Calculated properties

With r2SCAN molecular dynamics, we obtain for one impact of a neutral 8 eV He atom on clean W(100) (normally incident, aimed 0.53 Å from a top-layer W atom and 1.73 Å from one 1.5 Å deep, substrate temperature 0 K, depths relative to the highest substrate atom, negative above it) (remark: one trajectory, not a mean) a net potential-energy increase ΔEp after 0.7 fs of 0.02 eV, a net potential-energy increase ΔEp after 4 fs of 0.09 eV, a net potential-energy increase ΔEp after 7.3 fs of 0.24 eV, a net potential-energy increase ΔEp after 10.7 fs of 1.33 eV, a net potential-energy increase ΔEp after 13.8 fs of 6.87 eV and a net potential-energy increase ΔEp after 16.5 fs of 2.92 eV.
With r2SCAN molecular dynamics, we obtain for one impact of a neutral 25 eV Ar atom on initially adsorbate-free p(2×2) asymmetric-dimer Si(100) slab with Cl added at an areal density of 10.2 nm⁻² (incident along the normal, aimed at a point 0.1 Å from the highest atom, which is Cl, on a line that passes 0.10 Å from Cl 1.0 Å above the top and 1.68 Å from Si at the top, slab at 0 K, depths below the host's highest atom, negative above it) (remark: one trajectory, not a mean) a net potential-energy increase ΔEp after 86.1 fs of 13.07 eV, a net potential-energy increase ΔEp after 127 fs of 17.00 eV, a net potential-energy increase ΔEp after 211 fs of 16.63 eV, a net potential-energy increase ΔEp after 295 fs of 14.30 eV, a net potential-energy increase ΔEp after 337 fs of 12.58 eV and a net potential-energy increase ΔEp after 421 fs of 12.57 eV.